First-principles data

reaction Mo(acac)3(g) + 3/2 Si2H6(g) → Mo(s) + 3 SiH3OC(CH3)(CHC(CH3)(O))(g), acac: acetylacetonate
functional: RPBE//rev-vdW-DF2
remark: this method missed its lab check, putting depositions too far uphill
reaction energy (electronic): 0.12 eV
reaction free energy at 200 °C with each gas at 1 bar: -0.29 eV
reaction free energy at 300 °C with each gas at 1 bar: -0.39 eV
reaction free energy at 400 °C with each gas at 1 bar: -0.49 eV

net reaction Ru(PF3)5(gas) + 15 CH3CH(CH3)OH(gas) → Ru(solid) + 15 CH3C(CH3)O(gas) + 5 PH3(gas) + 15 HF(gas)
functional: r²SCAN+rVV10//rev-vdW-DF2
remark: this method missed its lab check, putting depositions too far uphill
reaction energy (electronic): 23.35 eV
reaction free energy at 200 °C with each gas at 1 bar: 5.78 eV
reaction free energy at 300 °C with each gas at 1 bar: 2.69 eV
reaction free energy at 400 °C with each gas at 1 bar: -0.41 eV

reaction IrH(CO)4(g) + 9/2 H2O2(g) → Ir(s) + 4 CO2(g) + 5 H2O(g)
functional: optB88-vdW//rev-vdW-DF2
remark: this method missed its lab check, putting depositions too far uphill
reaction energy (electronic): -15.82 eV
reaction free energy at 200 °C with each gas at 1 bar: -17.65 eV
reaction free energy at 300 °C with each gas at 1 bar: -18.04 eV
reaction free energy at 400 °C with each gas at 1 bar: -18.41 eV

reaction Rh(C2H4)2Cp(g) + 5/4 CH3CH2OH(g) → Rh(s) + 5/4 CH2CO(g) + 9/2 C2H4(g)
functional: optB88-vdW//rev-vdW-DF2
remark: this method missed its lab check, putting depositions too far uphill
reaction energy (electronic): 2.72 eV
reaction free energy at 200 °C with each gas at 1 bar: -0.38 eV
reaction free energy at 300 °C with each gas at 1 bar: -0.95 eV
reaction free energy at 400 °C with each gas at 1 bar: -1.52 eV